DFT results

ZrSiC2 [P3m1]; r²SCAN; lattice constant a 3.380 Å; lattice constant c 5.402 Å
Nb2 Pd1 Zr2 [I4/mmm]; r²SCAN; lattice constant a 3.367 Å; lattice constant c 16.79 Å; density 8.279 g/cm³; mean distance to the nearest neighbour 2.873 Å; shortest distance between two atoms 2.817 Å
B1 Ga1 N1 P1 [P3m1]; HSE; lattice constant a 3.183 Å; lattice constant c 5.353 Å; density 4.436 g/cm³; mean distance to the nearest neighbour 1.773 Å; shortest distance between two atoms 1.576 Å
Co2 Si2 Zr1 [I4/mmm], Zr-site vanadium, 1 in 5; r²SCAN; lattice constant a 3.701 Å; lattice constant c 9.596 Å; mean distance from the doped site to its 16 nearest neighbours 2.940 Å; change in volume per atom -1.026 %
Ga2 Pt3 Sr1 [P6/mmm]; r²SCAN; lattice constant a 5.666 Å; lattice constant c 3.963 Å
Mo1 S8 Ti1 V2 [Pmm2], P$_{\mathrm{S}}$ center (next to 2 Mo and 1 V), 6.25% P; r2SCAN+D3(BJ); lattice constant a 3.216 Å; lattice constant b 11.81 Å; lattice constant c 5.602 Å; mean distance from the doped site to its 3 nearest neighbours 2.383 Å; change in volume per atom -0.403 %
Ca2 Ga1 Mn1 O5 [Cm], P$_{\mathrm{O}}$ center (next to 1 Ga), 1 in 20; r²SCAN; lattice constant a 7.738 Å; lattice constant b 15.04 Å; lattice constant c 5.357 Å; mean distance from the doped site to its nearest neighbour 2.185 Å; change in volume per atom 2.631 %
C1 Hf2 N4 Ti3 [I4mm]; r²SCAN; lattice constant a 3.101 Å; lattice constant c 22.00 Å
In1 Sc1 Se2 [R3m], Sb$_{\mathrm{Se}}$ center (site 1 of 2), 1 in 26; r²SCAN; lattice constant a 3.905 Å; mean distance from the doped site to its 3 nearest neighbours 3.007 Å
O1 Sc3 Zn1 [P6$_3$/m]; r²SCAN; lattice constant a 6.133 Å; lattice constant c 5.134 Å
Cu3 Se1 Te3 Ti1 [R3m]; r²SCAN; lattice constant a 8.295 Å; lattice constant c 10.12 Å
Pt3 Ti1, (100)-cut slab, about 8 Å thick; GGA-PBEsol; lattice constant a 3.878 Å; lattice constant b 7.904 Å; mean distance to the nearest neighbour 2.636 Å; height between the outermost atoms 5.850 Å
TiO$_2$ (titanium dioxide), (001)-cut slab, about 7 Å thick; GGA-PBEsol; lattice constant a 6.497 Å; lattice constant b 6.497 Å; mean distance to the nearest neighbour 1.866 Å; height between the outermost atoms 5.904 Å
Ca2 Ge4 Ir1 Rh1 [Amm2], Bi$_{\mathrm{Ge}}$ center (next to 1 Ge, 2 Ir and 1 Rh), 1 in 16; r²SCAN; lattice constant a 6.983 Å; lattice constant b 4.112 Å; lattice constant c 10.82 Å; mean distance from the doped site to its 4 nearest neighbours 2.843 Å; change in volume per atom 2.260 %
ordered Cd$_{0.875}$Zn$_{0.125}$Se$_{0.625}$Te$_{0.375}$ [Pm]; r²SCAN; lattice constant a 7.636 Å; lattice constant b 4.402 Å; lattice constant c 14.43 Å
Cl6 K2 Pu1 [C2/m], F$_{\mathrm{Cl}}$ center (2-fold site), 1 in 24; GGA-PBEsol; lattice constant a 12.45 Å; lattice constant b 7.200 Å; lattice constant c 7.345 Å; mean distance from the doped site to its nearest neighbour 2.066 Å; change in volume per atom 0.177 %
Al1 Ba1 Ge1 [P6$_3$/mmc]; r²SCAN; lattice constant a 4.351 Å; lattice constant c 20.83 Å
Al9 Mo3 Ti4 [P4/mmm], Ti-site vanadium (site 2 of 3), 1 in 8; r²SCAN; lattice constant a 5.487 Å; lattice constant c 8.179 Å; mean distance from the doped site to its 12 nearest neighbours 2.752 Å; change in volume per atom -0.628 %
fluorite calcium fluoride; HSE; lattice constant a 5.478 Å; density 3.155 g/cm³; mean distance to the nearest neighbour 2.372 Å; mean distance from Ca to its 8 nearest neighbours 2.372 Å; vs measured: a = 5.463 Å (fluorite), density 3.18 g/cm³ (natural)
Bi2 P1 Ti6 [P-62m]; r²SCAN; lattice constant a 7.230 Å; lattice constant c 3.617 Å; density 7.465 g/cm³; mean distance to the nearest neighbour 2.599 Å; shortest distance between two atoms 2.468 Å
I1 Li1 Ni2 O6 [R3]; r²SCAN; lattice constant a 5.090 Å; lattice constant c 13.93 Å
Br4 Mn1 Rb2 [I4/mmm], Se$_{\mathrm{Br}}$ center (next to 1 Mn), 1 in 16; r²SCAN; lattice constant a 5.319 Å; lattice constant c 16.91 Å; mean distance from the doped site to its nearest neighbour 2.367 Å; change in volume per atom -0.877 %
Ba2 Ir1 O4 [I4/mmm], Al$_{\mathrm{Ir}}$ center, 1 in 5; r²SCAN; lattice constant a 3.996 Å; lattice constant c 13.31 Å; mean distance from the doped site to its 6 nearest neighbours 1.972 Å; change in volume per atom -0.988 %
L10 NiFe [P4/mmm]; GGA-PBEsol; lattice constant a 2.468 Å; lattice constant c 3.533 Å; vs measured: a = 2.533, c = 3.582 Å (tetrataenite, X-ray diffraction)
Zr3Ni2Si4 [C2/m]; r²SCAN; lattice constant a 9.689 Å; lattice constant b 3.919 Å; lattice constant c 7.670 Å
F6 Os1 Zn1 [R-3], Nb$_{\mathrm{Os}}$ center, 1 in 4; r²SCAN; lattice constant a 5.037 Å; lattice constant c 13.95 Å; mean distance from the doped site to its 6 nearest neighbours 1.919 Å; change in volume per atom 1.615 %
Ag5 Cu1 [P-3m1], Li$_{\mathrm{Cu}}$ center, 1 in 4; r²SCAN; lattice constant a 2.882 Å; lattice constant c 13.75 Å; mean distance from the doped site to its 12 nearest neighbours 2.791 Å; change in volume per atom 0.579 %
Pd2InGa [P4/mmm]; r²SCAN; lattice constant a 3.085 Å; lattice constant c 6.724 Å
Mg2 Ni2 Sc3, (110)-cut slab, about 11 Å thick (on the ordered crystal's own axes); GGA-PBEsol; lattice constant a 3.373 Å; lattice constant b 10.93 Å; mean distance to the nearest neighbour 2.619 Å; height between the outermost atoms 10.18 Å
Hf5S3Se5Te2 [P3m1], Br substituting for Se (site 2 of 5), 1 in 15; r2SCAN+D3(BJ); lattice constant a 3.747 Å; lattice constant c 31.25 Å; mean distance from the doped site to its 3 nearest neighbours 2.794 Å; change in volume per atom -0.113 %
Ni2 O1 Ti4 [Fd-3m], Pt$_{\mathrm{Ni}}$ center, 1 in 8; r²SCAN; lattice constant a 11.32 Å; mean distance from the doped site to its 12 nearest neighbours 2.746 Å; change in volume per atom 1.084 %
Au6 La6 Ni6 Sb1 Sn11 [Cmm2]; r²SCAN; lattice constant a 6.465 Å; lattice constant b 19.47 Å; lattice constant c 10.48 Å